RPBE//rev-vdW-DF2 gives MoO₂Cl₂ on Mo₃Si(110) with Si termination and an Cl precoverage of 7.4 per nm² (periodic surface cell of 1.35 square nanometres) (remark: the same calculation in rev-vdW-DF2 missed its lab check on clean surfaces; the layer rearranges into a higher form than its reference, and a lower one may exist) an E_ads (negative if bound) of 1.75 eV.

harmonic transition-state theory on optB88-vdW//rev-vdW-DF2 gives the reaction AlH(CH3)2* → Al(CH3)2* + H* on Al-terminated Al3Ti(110) precovered with 15.0 F per nm² (1.4 nm² cell) (remark: the same calculation in rev-vdW-DF2 missed its lab check on clean surfaces' barriers; the layer has a lower arrangement that the search missed; the saddle has no imaginary mode on a rigid slab; the surface itself rearranges; may include a further rebuilding of the surface; any barrier to entering the layer is left out) a log10 of the unblocked reaction probability per gas-surface encounter at 300 °C (no blocking by the layer) of 0.0.

rev-vdW-DF2 predicts that the band of the bend of CH bonded to two C and Hf (mixed with the C-C stretch of CH bonded to two C and Hf; the 4th highest in wavenumber of 6 such; 2 modes per cell) at the reacting site after the step Si-H* + Hf(MeCp)2Me(OMe) → Si-Hf(MeCp)2(OMe)* + CH4 on (2×1)-reconstructed Si(100) surface with each dimer atom capped by a single H (slab model with a cell area of 1.2 nm²) (remark: not checked against measurements; the product may have lower forms) has an IR intensity per cell from the dynamic dipole normal to the surface of 1.2 km/mol.

r2SCAN with half a core hole predicts that an O atom (neighbours Ga at 1.84 Å (which has 4 O), Ga at 1.87 Å (4 O), Ga at 1.97 Å (5 O); 3.14 Å from the defect) at an O vacancy (charge +2; the missing O was bonded to 3 Ga; nearest metals Ga at 1.5 Å, Ga at 2.0 Å, Ga at 2.8 Å, Ga at 3.0 Å and Ga at 3.4 Å) in amorphous Ga-Zn mixed oxide with a molar Ga-to-Zn ratio of 5:1 (remark: such values missed their lab check; a learned potential made the glass) has an O K-edge absorption onset shift relative to the same atom without the defect of -0.42 eV and an O K-edge XANES centroid shift (same atom, with defect minus without) of 0.29 eV.